{"formula": "Ge(110) terminated with one F per outermost Ge atom", "case": "etch step (*Ge)(*GeF)2GeF + NH3(g) → (*Ge)(*GeF)2Ge(NH2) + HF(g) (NH3 replacing F), 1.36 nm² surface cell", "xc": "transition-state theory on RPBE//r²SCAN+rVV10", "remark": "r2SCAN+rVV10 missed its lab check on barriers", "log10 of the rate of passing over the activation barrier in s⁻¹ per available site, gas reactant at 1 Torr, 250 °C": -1.9, "log10 of the rate of passing over the activation barrier in s⁻¹ per available site, gas reactant at 1 Torr, 600 °C": -0.5, "log10 k (k in s⁻¹) at 25 °C, starting from the adsorbed state": -0.2, "log10 k (k in s⁻¹) at 250 °C, starting from the adsorbed state": 5.0, "log10 k (k in s⁻¹) at 600 °C, starting from the adsorbed state": 7.7}
{"formula": "bare Co(0001) surface", "case": "reaction WF6 → WF5* + F* (dissociative adsorption), 0.84 nm² surface cell", "xc": "transition-state theory on RPBE//r²SCAN+rVV10", "remark": "r2SCAN+rVV10 missed its lab check on barriers; a higher saddle may lie on the way; the saddle covers only a later part of the step", "log10 of the gas-surface reaction rate in s⁻¹ per free site at a reactant gas pressure of 1 Torr and 100 °C": -19.9, "log10 of the gas-surface reaction rate in s⁻¹ per free site at a reactant gas pressure of 1 Torr and 200 °C": -15.5, "log10 of the gas-surface reaction rate in s⁻¹ per free site at a reactant gas pressure of 1 Torr and 300 °C": -12.7, "log10 of the gas-surface reaction rate in s⁻¹ per free site at a reactant gas pressure of 1 Torr and 400 °C": -10.6}
{"formula": "NH2/NH-terminated β-Si3N4(10-10) (4.5 NH2/nm², 4.5 NH/nm²)", "case": "etch step (*N)3Si(NH2) + HF(g) → (*N)2SiF(NH2) + *NH (HF breaking the Si-N back bond), 1.32 nm² surface cell", "xc": "transition-state theory on RPBE//r²SCAN+rVV10", "remark": "r2SCAN+rVV10 missed its lab check on barriers; a higher saddle may lie on the way", "log₁₀[r(1 Torr, 250 °C)/s⁻¹] for reaction from the gas phase (r per free site)": -9.1, "log₁₀[r(1 Torr, 600 °C)/s⁻¹] for reaction from the gas phase (r per free site)": -4.4, "log₁₀ of the surface reaction rate constant k (s⁻¹) from the adsorbed state at 25 °C": -15.7, "log₁₀ of the surface reaction rate constant k (s⁻¹) from the adsorbed state at 250 °C": -3.5, "log₁₀ of the surface reaction rate constant k (s⁻¹) from the adsorbed state at 600 °C": 3.0}
{"formula": "θ-TaN(0001)-Ta termination, clean", "case": "etch step CH3F(g) → CH3 (on 3 Ta) + F (on 3 Ta) (CH3F breaking its C-F bond), 0.89 nm² surface cell", "xc": "transition-state theory on r²SCAN+rVV10", "remark": "not checked against measurements; a structure isn't fully relaxed; its electronic state is in doubt; the surface is metastable, as it has a lower form", "log10 of the rate of passing over the activation barrier in s⁻¹ per available site, gas reactant at 1 Torr, 25 °C": 4.6, "log10 of the rate of passing over the activation barrier in s⁻¹ per available site, gas reactant at 1 Torr, 250 °C": 4.1, "log10 of the rate of passing over the activation barrier in s⁻¹ per available site, gas reactant at 1 Torr, 600 °C": 4.1}
{"formula": "dimerized Si(100)-(2×1) with one terminal Si-H bond per dimer atom", "case": "etch step Br2(g) → Br (held as an anion, near the surface but with no covalent bond to it) + Br (on a further Si and its neighbour Si), with the surface's Si-Si parted (the first reaction of Br2 near the Si-Si dimer bond of (*Si)2(*SiH)SiBr), 1.18 nm² surface cell", "xc": "transition-state theory on RPBE//r²SCAN+rVV10", "remark": "r2SCAN+rVV10 missed its lab check on barriers; another bond may react more easily", "log₁₀[r(1 Torr, 25 °C)/s⁻¹] for reaction from the gas phase (r per free site)": -9.3, "log₁₀[r(1 Torr, 250 °C)/s⁻¹] for reaction from the gas phase (r per free site)": -4.4, "log₁₀[r(1 Torr, 600 °C)/s⁻¹] for reaction from the gas phase (r per free site)": -1.6}
{"formula": "β-ZrF4 (-111) surface", "case": "ligand transfer F* + AlCl(CH3)2 → Cl* + AlF(CH3)2, which hands Cl to a top Zr atom (originally bonded to 6 F), 1.80 nm² surface cell", "xc": "transition-state theory on RPBE//r²SCAN+rVV10", "remark": "r2SCAN+rVV10 missed its lab check on barriers; a barrierless path may exist; a higher saddle may lie on the way; a lower path may exist", "log10 of the rate of passing over the activation barrier in s⁻¹ per available site, gas reactant at 1 Torr, 150 °C": -5.0, "log10 of the rate of passing over the activation barrier in s⁻¹ per available site, gas reactant at 1 Torr, 250 °C": -4.0, "log10 of the rate of passing over the activation barrier in s⁻¹ per available site, gas reactant at 1 Torr, 350 °C": -3.3}
{"formula": "bixbyite-structure In2O3(111) surface hydroxylated with 3.4 bridge-bonded OH per nm²", "case": "reaction O-InMe2* + H2O2 → O-InMe(OMe)* + H2O (oxidant's insertion; following O-H* + InMe3 → O-InMe2* + CH4; the grafted In is bonded to one O and one OH of the surface), 1.78 nm² surface cell", "xc": "transition-state theory on r²SCAN+rVV10", "remark": "not checked against measurements; a higher saddle may lie on the way; a lower path may exist; other bonds change too; the barrier may be largely the molecule's release from another site", "log10 of the gas-surface reaction rate in s⁻¹ per free site at a reactant gas pressure of 1 Torr and 400 °C": 2.2, "log10 k (s⁻¹) for barrier crossing from the adsorbed state, 100 °C": -4.0, "log10 k (s⁻¹) for barrier crossing from the adsorbed state, 200 °C": -0.5, "log10 k (s⁻¹) for barrier crossing from the adsorbed state, 300 °C": 1.8, "log10 k (s⁻¹) for barrier crossing from the adsorbed state, 400 °C": 3.4}
{"formula": "bare (001) face of AlAs with the β-type centered (4×4) reconstruction", "case": "reaction Ga(CH3)3(g) → Ga(CH3)2* + CH3* (dissociative adsorption) at the two atoms of one dimer (bare As and bare As), dimer in the middle position of its block, in-plane cell area 1.28 nm²", "xc": "transition-state theory on HSE06-D3(BJ)//r²SCAN+rVV10", "remark": "r2SCAN+rVV10 missed its lab check on barriers; a lower path may exist", "log10 of the gas-surface reaction rate in s⁻¹ per free site at a reactant gas pressure of 1 Torr and 400 °C": -5.3, "log10 of the gas-surface reaction rate in s⁻¹ per free site at a reactant gas pressure of 1 Torr and 550 °C": -4.2, "log10 of the gas-surface reaction rate in s⁻¹ per free site at a reactant gas pressure of 1 Torr and 700 °C": -3.5, "log10 k (s⁻¹) for barrier crossing from the adsorbed state, 400 °C": 1.9, "log10 k (s⁻¹) for barrier crossing from the adsorbed state, 550 °C": 3.8, "log10 k (s⁻¹) for barrier crossing from the adsorbed state, 700 °C": 5.2}
{"formula": "NH2-covered α-cristobalite SiO2(101) (coverage 4.9 nm⁻²)", "case": "reaction N-H* + WF6 → N-WF5* + HF (first ligand exchange), 1.63 nm² supercell", "xc": "transition-state theory on rev-vdW-DF2//r²SCAN+rVV10", "remark": "r2SCAN+rVV10 missed its lab check on barriers; the products lie above the transition state; the surface is metastable, as it has a lower form", "log10 of the pseudo-first-order rate constant (s⁻¹) for reaction of a free site with the gas at 1 Torr and 100 °C": 0.5, "log10 of the pseudo-first-order rate constant (s⁻¹) for reaction of a free site with the gas at 1 Torr and 200 °C": 0.3, "log10 of the pseudo-first-order rate constant (s⁻¹) for reaction of a free site with the gas at 1 Torr and 300 °C": 0.2, "log10 of the pseudo-first-order rate constant (s⁻¹) for reaction of a free site with the gas at 1 Torr and 400 °C": 0.1, "log10 k for the surface reaction of the adsorbed reactant (k in s⁻¹, 100 °C)": 5.0, "log10 k for the surface reaction of the adsorbed reactant (k in s⁻¹, 200 °C)": 6.5}
{"formula": "amorphous Si2N2O with 1.7 NH2, 3.4 OH and 3.4 NH per nm²", "case": "reaction NH2* + H2S → SH* + NH3 (surface group's replacement), 1.18 nm² cell", "xc": "transition-state theory on RPBE//r²SCAN+rVV10", "remark": "not checked against measurements; a higher saddle may lie on the way; its edge-sharing tetrahedra may be unusually reactive; one patch of a glass that a learned potential made", "log10 of the pseudo-first-order rate constant (s⁻¹) for reaction of a free site with the gas at 1 Torr and 100 °C": -10.4, "log10 of the pseudo-first-order rate constant (s⁻¹) for reaction of a free site with the gas at 1 Torr and 200 °C": -7.9, "log10 of the pseudo-first-order rate constant (s⁻¹) for reaction of a free site with the gas at 1 Torr and 300 °C": -6.2, "log10 of the pseudo-first-order rate constant (s⁻¹) for reaction of a free site with the gas at 1 Torr and 400 °C": -5.1}
{"formula": "otherwise H-covered 4H-SiC(000-1) with bilayer steps", "case": "reaction H(g) + F* → HF(g) (abstraction by a radical) at a surface Si atom at a step's edge, a neighbouring Si bears H, 2.62 nm² cell", "xc": "transition-state theory on RPBE//r²SCAN+rVV10", "remark": "r2SCAN+rVV10 missed its lab check on barriers", "log10 of the gas-surface reaction rate in s⁻¹ per free site at a reactant gas pressure of 1 Torr and 1100 °C": 1.3, "log10 of the gas-surface reaction rate in s⁻¹ per free site at a reactant gas pressure of 1 Torr and 1350 °C": 2.1, "log10 of the gas-surface reaction rate in s⁻¹ per free site at a reactant gas pressure of 1 Torr and 1600 °C": 2.6}
{"formula": "hydroxylated HfO2(-111) of the monoclinic phase, with 2.3 terminal and 2.3 bridging OH groups per nm²", "case": "reaction O-InMe2* + H2O → O-InMe(OH)* + CH4 (co-reactant's ligand exchange; following O-H* + InMe3 → O-InMe2* + CH4; the grafted In is bonded to one O and one OH of the surface), 1.31 nm² supercell", "xc": "transition-state theory on rev-vdW-DF2//r²SCAN+rVV10", "remark": "r2SCAN+rVV10 missed its lab check on barriers; a higher saddle may lie on the way; a lower path may exist; the barrier may be largely the molecule's release from another site", "log10 of the pseudo-first-order rate constant (s⁻¹) for reaction of a free site with the gas at 1 Torr and 300 °C": 2.7, "log10 of the pseudo-first-order rate constant (s⁻¹) for reaction of a free site with the gas at 1 Torr and 400 °C": 2.5, "log10 k for the surface reaction of the adsorbed reactant (k in s⁻¹, 100 °C)": -2.2, "log10 k for the surface reaction of the adsorbed reactant (k in s⁻¹, 200 °C)": 0.8, "log10 k for the surface reaction of the adsorbed reactant (k in s⁻¹, 300 °C)": 2.8, "log10 k for the surface reaction of the adsorbed reactant (k in s⁻¹, 400 °C)": 4.2}